Calculated properties

oxygen incorporated interstitially at the asymmetric Σ75 (3 -4 0)/(2 -11 10) interface between CsCl-type RuAl grains misoriented by 52.2°, stability rank 90 (of 127 sites, from the most stable down) by ML interatomic potential, 0.75 solute atoms per nm² of area by PBEsol + Landauer transport (remark: the same calculation in r2SCAN missed its lab check on pure metals' clean boundaries) -> solute-induced increase in specific grain boundary resistance 0.233 fΩ m², specific resistance 1.51 fΩ m², 1 − T̄ for electrons incident from the (3 -4 0) grain (T̄ = mean transmission probability) 67.3 %, 1 − T̄ for electrons incident from the (2 -11 10) grain (T̄ = mean transmission probability) 67.4 %, ballistic Landauer conductance per unit area 0.4454 ×10¹⁵ S/m²
Zn-doped Σ9 (221)[1-10] symmetric tilt grain boundary in fcc Cu, sitting substitutionally on Cu positions, solute excess counted as 2.61 solute atoms per nm² by LAK + Landauer transport (remark: the same calculation in r2SCAN missed its lab check on pure metals' clean boundaries; may not be converged) -> solute-induced increase in specific grain boundary resistance 0.001 fΩ m², specific resistance 0.255 fΩ m², mean electron reflectivity 22.5 %, ballistic Landauer conductance per unit area 0.8828 ×10¹⁵ S/m²
C at the Σ3 (111)[1-10] symmetric tilt grain boundary in bcc Mo, interstitial, 2.91 solute atoms per nm² by r2SCAN + Landauer transport (remark: this method missed its lab check on pure metals' clean boundaries; may not be converged) -> solute-induced increase in specific grain boundary resistance 0.065 fΩ m², specific resistance 0.852 fΩ m², mean electron reflectivity 50.7 %, ballistic Landauer conductance per unit area 0.5958 ×10¹⁵ S/m²
nitrogen impurity at the Σ5 (210)[001] symmetric tilt boundary in fcc iridium, interstitial occupancy, solute areal density of 3.03×10¹⁴ cm⁻² by LAK + Landauer transport (remark: the same calculation in r2SCAN missed its lab check on pure metals' clean boundaries; the solute changed the boundary's structure) -> solute-induced increase in specific grain boundary resistance 0.186 fΩ m², specific resistance 0.674 fΩ m², mean electron reflectivity 57.6 %, ballistic Landauer conductance per unit area 0.8553 ×10¹⁵ S/m²
Co substituting for Mo at the (112)[1-10] symmetric tilt grain boundary in C11b MoSi2, 1.22 solute atoms per nm² by r2SCAN + Landauer transport (remark: this method missed its lab check on pure metals' clean boundaries; may not be converged; sensitive to the cell, as the crystal has few channels) -> solute-induced increase in specific grain boundary resistance 1.8 fΩ m², specific resistance 16.7 fΩ m², mean electron reflectivity 68.4 %, ballistic Landauer conductance per unit area 0.04104 ×10¹⁵ S/m²
Al-site Si in the Σ5 (310)/[001] symmetric tilt GB of NiAl with the CsCl structure, solute coverage 3.86 atoms/nm² by r2SCAN + Landauer transport (remark: this method missed its lab check on pure metals' clean boundaries; may not be converged) -> solute-induced increase in specific grain boundary resistance 0.217 fΩ m², specific resistance 0.792 fΩ m², mean electron reflectivity 44.2 %, ballistic Landauer conductance per unit area 0.5585 ×10¹⁵ S/m²
Si substituting for Co at the Σ11 (113)[1-10] symmetric tilt grain boundary in fluorite CoSi2, 2.13 solute atoms per nm² by r2SCAN + Landauer transport (remark: this method missed its lab check on pure metals' clean boundaries; the solute hardly binds there; the solute's site lies off the boundary plane; may not be converged) -> solute-induced increase in specific grain boundary resistance 0.060 fΩ m², specific resistance 2.04 fΩ m², mean electron reflectivity 62.1 %, ballistic Landauer conductance per unit area 0.3039 ×10¹⁵ S/m²
boron substituted for silicon at the (110) twin boundary in MnP-structured NiSi, solute coverage 2.94 atoms/nm² by r2SCAN + Landauer transport (remark: this method missed its lab check on pure metals' clean boundaries; may not be converged) -> solute-induced increase in specific grain boundary resistance 0.1 fΩ m², specific resistance 1.27 fΩ m², mean electron reflectivity 43.4 %, ballistic Landauer conductance per unit area 0.3424 ×10¹⁵ S/m²
P at the Σ7 (21-30) symmetric tilt boundary about [0001] in hcp Ru, sitting substitutionally on Ru positions, solute excess counted as 1.64 solute atoms per nm² by r2SCAN + Landauer transport (remark: this method missed its lab check on pure metals' clean boundaries; the solute changed the boundary's structure; may not be converged) -> solute-induced increase in specific grain boundary resistance 0.119 fΩ m², specific resistance 0.695 fΩ m², mean electron reflectivity 50.5 %, ballistic Landauer conductance per unit area 0.7266 ×10¹⁵ S/m²
tantalum impurity at the Σ5 (210)[001] symmetric tilt boundary in fcc rhodium, sitting substitutionally on Rh positions, solute excess counted as 1.24 solute atoms per nm² by r2SCAN + Landauer transport (remark: this method missed its lab check on pure metals' clean boundaries; may not be converged) -> solute-induced increase in specific grain boundary resistance 0.060 fΩ m², specific resistance 0.368 fΩ m², mean electron reflectivity 46.5 %, ballistic Landauer conductance per unit area 1.262 ×10¹⁵ S/m²
Si substituting for Sc at the Σ3 (112)[1-10] symmetric tilt grain boundary in L12 Al3Sc, solute coverage 1.22 atoms/nm² by LAK + Landauer transport (remark: the same calculation in r2SCAN missed its lab check on pure metals' clean boundaries; may not be converged) -> solute-induced increase in specific grain boundary resistance -0.010 fΩ m², specific resistance 1.77 fΩ m², mean electron reflectivity 49.8 %, ballistic Landauer conductance per unit area 0.2819 ×10¹⁵ S/m²
Sn substituting for Si at the (011) twin boundary in C54 TiSi2, 3.53 solute atoms per nm², with a the shortest axis and c the longest by PBEsol + Landauer transport (remark: the same calculation in r2SCAN missed its lab check on pure metals' clean boundaries; may not be converged) -> solute-induced increase in specific grain boundary resistance 0.177 fΩ m², specific resistance 0.960 fΩ m², mean electron reflectivity 37.0 %, ballistic Landauer conductance per unit area 0.3851 ×10¹⁵ S/m²